First-principles data

According to LDA, Al₂In₃N₆Sc (C2, no. 5) has a hole effective mass (harmonic mean over directions) of 0.589 m₀.
According to PBE+D3(BJ), ordered AlAs₀.₇₅P₀.₂₅ (P4̄3m, no. 215) has a hole effective mass (harmonic mean over directions) of 0.266 m₀, a VRH shear modulus G of 43.25 GPa, a Hill Young's modulus EH of 109.0 GPa, an elastic stiffness constant C11 of 114.7 GPa and an elastic stiffness constant C12 of 56.51 GPa.
According to PBE+D3(BJ), ordered Ga₀.₅Al₀.₅N (P3m1, no. 156) has a hole effective mass (harmonic mean over directions) of 0.692 m₀.
According to LDA, CdS₃Se₃Zn₅ (Cm, no. 8) (under biaxial strain of +3% in the (100) plane, other dimensions fixed) has a hole effective mass (harmonic mean over directions) of 0.294 m₀ and a mean biaxial stress (tension positive) of 4.454 GPa.
According to PBE, HfZr2TiO8 (P2) (at 6 GPa) (remark: doubtful) has a hole effective mass (harmonic mean over directions) of 2.598 m₀.
According to PBEsol, MgCd2ZnSe4 (P3m1) has a hole effective mass (harmonic mean over directions) of 0.274 m₀.
According to revPBE, Al₂BiLaO₆ (I4̄2m, no. 121) (remark: doubtful) has a hole effective mass (harmonic mean over directions) of 1.426 m₀.
At the r²SCAN+rVV10 level, BrMoTe₄ (P1̄, no. 2) (at 1 GPa) (remark: doubtful) shows a hole effective mass (harmonic mean over directions) of 0.833 m₀.
According to PBE, AlHgInSe₂Te₂ (C2, no. 5) has a hole effective mass (harmonic mean over directions) of 0.231 m₀.
According to PBE, Ag₆Cl₂STe (C2, no. 5) has a hole effective mass (harmonic mean over directions) of 0.356 m₀.
According to r²SCAN, AlAs₂Ga₂P (P3m1, no. 156) (-1.5% biaxial strain parallel to (112̄0)) has a hole effective mass (harmonic mean over directions) of 0.195 m₀, an E(ε) − E(0) of 5.403 meV/atom and a mean biaxial stress (tension positive) of -2.664 GPa.
According to LDA, Mg7S6Se (Imm2) has a hole effective mass (harmonic mean over directions) of 0.731 m₀.
At the PBEsol level, O₆PbSrTi₂ (I4mm, no. 107) shows a hole effective mass (harmonic mean over directions) of 0.950 m₀.
According to GFN1-xTB (tight binding), ordered Ge₀.₁₂₅Si₀.₈₇₅C (P3m1, no. 156) (-2.25% [0001] uniaxial strain, lateral dimensions fixed) has a hole effective mass (harmonic mean over directions) of 0.895 m₀, an E(ε) − E(0) of 8.328 meV/atom and a uniaxial normal stress (compression negative) of -10.57 GPa.
According to PBE+D3(BJ), ScAsSe2Te (R3m) has a hole effective mass (harmonic mean over directions) of 0.620 m₀, a VRH shear modulus G of 33.68 GPa, a Hill Young's modulus EH of 82.36 GPa, an elastic stiffness constant C11 of 104.8 GPa and an elastic stiffness constant C12 of 26.45 GPa.
At the r²SCAN level, Ba2ScNbO6 (P4/mmm) (+3% uniaxial strain along [110], other dimensions held) (remark: doubtful) shows a hole effective mass (harmonic mean over directions) of 1.677 m₀.